Computed values

hybrid DFT (HSE06) predicts that Co2AlSi (space group P4/mmm) has a transverse acoustic velocity vT in polycrystalline form of 4.228 km/s and an elastic Debye temperature θD of 632.5 K.
PET-OMAD-S (machine-learned potential) predicts that CsRb4I2Cl3 (space group Immm) has a transverse acoustic velocity vT in polycrystalline form of 1.341 km/s and an elastic Debye temperature θD of 128.6 K.
DFT (PBEsol) predicts that cubic zirconium oxide (space group Fm3̄m, no. 225) has a transverse acoustic velocity vT in polycrystalline form of 4.186 km/s and an elastic Debye temperature θD of 629.9 K. When ZrO2 (phase not stated) is measured, the transverse speed of sound is 3660 m/s (ceramic, sample density 5.70 g/cm3).
hybrid DFT (HSE06) predicts that CsNa2TlCl4 (space group P2/m) has a transverse acoustic velocity vT in polycrystalline form of 1.555 km/s and an elastic Debye temperature θD of 166.3 K.
PET-OMAD-S (machine-learned potential) gives triclinic Cd₂Hg₄Te₃SSe₂ (space group P1, no. 1) a transverse acoustic velocity vT in polycrystalline form of 1.343 km/s and an elastic Debye temperature θD of 143.9 K.
DFT (PBEsol) gives monoclinic ScInTe₃ (space group P2₁/m, no. 11) a transverse acoustic velocity vT in polycrystalline form of 1.498 km/s and an elastic Debye temperature θD of 156.0 K.
DFT (PBEsol) gives triclinic AgPd₃AuSn (space group P1, no. 1) a transverse acoustic velocity vT in polycrystalline form of 1.794 km/s and an elastic Debye temperature θD of 238.7 K.
PET-OMat-S (machine-learned potential) predicts that tetragonal Mg₂NbPd₂Au (space group I4/mmm, no. 139) has a transverse acoustic velocity vT in polycrystalline form of 2.326 km/s and an elastic Debye temperature θD of 303.2 K.
PET-OMAD-S (machine-learned potential) predicts that tetragonal CuAgGa₂Se₄ (space group I4̄, no. 82) has a transverse acoustic velocity vT in polycrystalline form of 1.944 km/s and an elastic Debye temperature θD of 229.1 K.
DFT (PBEsol) predicts that monoclinic La₂Al₂SeS₃ (space group Pm, no. 6) has a transverse acoustic velocity vT in polycrystalline form of 3.010 km/s and an elastic Debye temperature θD of 358.1 K.
hybrid DFT (HSE06) gives orthorhombic strontium metaborate (space group Cccm, no. 66) a transverse acoustic velocity vT in polycrystalline form of 3.870 km/s and an elastic Debye temperature θD of 580.0 K.
DFT (PBEsol) predicts that triclinic SrCuAgGeS₃Se (space group P1, no. 1) has a transverse acoustic velocity vT in polycrystalline form of 1.986 km/s, an elastic Debye temperature θD of 239.6 K and a directionally averaged hole effective mass (harmonic mean) of 2.674 m_0.
DFT (r2SCAN) predicts that orthorhombic Zn₂Cd₅Te₇ (space group Imm2, no. 44) has a transverse acoustic velocity vT in polycrystalline form of 1.705 km/s and an elastic Debye temperature θD of 177.0 K.
DFT (PBEsol) gives SrMg3S4 (space group Cmmm) a transverse acoustic velocity vT in polycrystalline form of 3.771 km/s and an elastic Debye temperature θD of 461.3 K.
DFT (PBEsol) predicts that orthorhombic Sc₂InAlN₄ (space group Cmmm, no. 65) has a transverse acoustic velocity vT in polycrystalline form of 5.121 km/s and an elastic Debye temperature θD of 762.6 K.
PET-OMAD-S (machine-learned potential) predicts that Cu3AuIn8 (space group Pm-3m) has a transverse acoustic velocity vT in polycrystalline form of 1.668 km/s and an elastic Debye temperature θD of 201.7 K.
DFT (LDA) gives SnPb3Te4 (space group Pm-3m) a transverse acoustic velocity vT in polycrystalline form of 1.931 km/s and an elastic Debye temperature θD of 201.4 K.
PET-OMAD-S (machine-learned potential) predicts that Cu4Zn2Si2Se5S3 (space group P1) has a transverse acoustic velocity vT in polycrystalline form of 2.521 km/s and an elastic Debye temperature θD of 312.3 K.
DFT (PBEsol) predicts that orthorhombic CdHg₂Te₃ (space group Cmc2₁, no. 36) has a transverse acoustic velocity vT in polycrystalline form of 1.368 km/s and an elastic Debye temperature θD of 140.8 K.
PET-MAD-S 1.6 (machine-learned potential) gives rhombohedral Ba₃PtAu₂As₃ (space group R32, no. 155) a transverse acoustic velocity vT in polycrystalline form of 1.916 km/s and an elastic Debye temperature θD of 211.5 K.
DFT (LDA) predicts that monoclinic ordered NbAs₀.₇₅P₀.₂₅ (space group C2, no. 5) has a transverse acoustic velocity vT in polycrystalline form of 3.672 km/s and an elastic Debye temperature θD of 478.5 K.
EAM (force field) predicts that trigonal Ta₂TiCo₉ (space group P3̄m1, no. 164) has a transverse acoustic velocity vT in polycrystalline form of 2.627 km/s and an elastic Debye temperature θD of 378.5 K.
SevenNet-0 (machine-learned potential) predicts that orthorhombic Cs₂Rb₆Te₃Se (space group Fmm2, no. 42) has a transverse acoustic velocity vT in polycrystalline form of 1.174 km/s and an elastic Debye temperature θD of 104.3 K.
PET-OMat-S (machine-learned potential) predicts that rhombohedral ZrTi₃Fe₂Al₆ (space group R3m, no. 160) has a transverse acoustic velocity vT in polycrystalline form of 4.038 km/s and an elastic Debye temperature θD of 534.6 K.
DFT (PBEsol) gives monoclinic Al₂SSe₂ (space group Cm, no. 8) a transverse acoustic velocity vT in polycrystalline form of 2.407 km/s and an elastic Debye temperature θD of 277.9 K.
DFT (PBEsol) gives tetragonal Ag₂AuTlTiS₄ (space group P4̄2m, no. 111) a transverse acoustic velocity vT in polycrystalline form of 1.139 km/s and an elastic Debye temperature θD of 132.9 K.
DFT (PBEsol) predicts that HgGaAlTe3Se (space group P1) has a transverse acoustic velocity vT in polycrystalline form of 1.726 km/s and an elastic Debye temperature θD of 184.1 K.
HISS gives monoclinic Al₂Si₂SO₅ (space group Cm, no. 8) a transverse acoustic velocity vT in polycrystalline form of 5.282 km/s and an elastic Debye temperature θD of 771.8 K.
rVV10 predicts that Al2AsPSe8 (space group C2) has a transverse acoustic velocity vT in polycrystalline form of 1.501 km/s and an elastic Debye temperature θD of 166.8 K.
vdW-DF-C09 predicts that orthorhombic MgRuGa (space group Pmmm, no. 47) has a transverse acoustic velocity vT in polycrystalline form of 2.965 km/s and an elastic Debye temperature θD of 374.6 K.
DFT (PBEsol) predicts that Fr2CuAgS4 (space group Amm2) has a transverse acoustic velocity vT in polycrystalline form of 0.999 km/s and an elastic Debye temperature θD of 101.1 K.
MACE-MPA-0 (machine-learned potential) gives orthorhombic Cr₂Ni₃Pt₃ (space group Fmmm, no. 69) a transverse acoustic velocity vT in polycrystalline form of 2.789 km/s and an elastic Debye temperature θD of 389.5 K.